{"formula": "Mo1 O6 Ta1 Ti1", "sg": "P-31c", "xc": "SevenNet-0 (machine-learned potential)", "remark": "without LO-TO splitting", "highest-frequency Γ mode without LO–TO splitting [cm-1]": 674}
{"formula": "Co1 Ti1", "sg": "Pm-3m", "case": "-1.2% uniaxial strain along [111]", "measured": "unstrained Co1 Ti1 (A2, Pm-3m): a = 2.99 Å (probably ordered as B2 type)", "xc": "GGA-PBEsol", "a [Å]": 2.932, "mass density [g/cm³]": 7.037, "average nearest-neighbor distance [Å]": 2.512, "shortest bond length from Ti to its first coordination sphere [Å]": 2.512, "longest Ti–neighbour distance in the first coordination sphere [Å]": 2.548, "mean transverse normal strain [%]": 0.413}
{"formula": "RbAlAsH", "sg": "P63mc", "case": "on the lattice of RbAlPH", "xc": "HSE06", "bulk modulus K [GPa]": 48}
{"formula": "Ir2 La1 Y1 Zn1", "sg": "Pmmn", "case": "at 3 GPa", "xc": "PET-OMat-S (machine-learned potential)", "volume [Å³/atom]": 20.7}
{"formula": "Cu2 Mg1 S1 Se3 Si1", "sg": "Cm", "case": "Cm order with 50% unlike pairs", "xc": "SevenNet-l3i5 (machine-learned potential)", "volume [Å³/atom]": 21.7}
{"formula": "Sn (tin)", "sg": "Cmcm", "measured": "Sn (white tin (tetragonal), I41/amd): density 7.31 g/cm³", "xc": "r²SCAN", "a [Å]": 4.641, "b [Å]": 12.91, "c [Å]": 15.28, "mass density [g/cm³]": 5.170, "average nearest-neighbor distance [Å]": 2.828, "shortest bond length from Sn to its first coordination sphere [Å]": 2.826}
{"formula": "MgCdHg4P4", "sg": "C2/m", "xc": "r²SCAN", "formation energy [eV atom⁻¹]": 0.13}
{"formula": "MnBiO4", "sg": "I41/amd", "case": "spins up-up-down-down", "xc": "GGA-PBEsol", "theoretical band gap [eV]": 0.00}
{"formula": "Cd1 Ge1 O6 Te1", "sg": "P312", "xc": "TASK", "directional harmonic mean hole mass ⟨1/mh*⟩⁻¹ [m_e]": 1.212}
{"formula": "Ge1 Rh2 Si1 Sr2", "sg": "P4mm", "xc": "r²SCAN", "volume [Å³/atom]": 25.2}
{"formula": "Hg4 Mg3 Se2 Te5", "sg": "R3m", "xc": "PET-OMAD-S (machine-learned potential)", "formation energy [eV atom⁻¹]": -0.47}
{"formula": "NaIn4I5", "sg": "R-3m", "xc": "GGA-PBEsol", "remark": "doubtful", "low-frequency dielectric constant": 19.3}